First-principles data

When a neutral Cd-on-Mg antisite (site 1 of 3) in Mg3Cd3S4Te2 in Pm (48-atom cell, from the pure elements) is calculated with vdW-DF-cx (remark: doubtful: it includes the strain energy of another functional's geometry), the E_f is 1.5 eV.
We ran DFT-LDA on yttrium incorporated on the vanadium sublattice (Y_V) in GaV2C in P63/mmc, No. 194 (25% Y) (remark: doubtful: the average over energy may be far from the value at the Fermi level itself, and can even change the other way) and found that its density of states N(E) averaged over approximately E_F ± 0.4 eV is 0.589 states/eV per atom.